C₈H₁₄N₂O₇ (space group P-1) / r²SCAN+rVV10 / effective mass mn* for electrons 16° away from the a axis 14 mₑ / electron effective mass m* along a direction tilted 19° from the reciprocal axis b* 28 mₑ
LaNbO3(TeO3) (space group P-1) / r2SCAN / electron effective mass m* along a direction tilted 24° from the reciprocal axis b* 3.6 mₑ / electron m* at 5° relative to the c axis 7.3 mₑ / effective mass mn* for electrons 26° away from the a axis 9.6 mₑ